hybrid DFT (HSE06) gives cubic TlO4Cl in F-43m ((001) in-plane biaxial strain of +1.5%) a calculated lowest direct band-gap energy E_dir of 6.262 eV.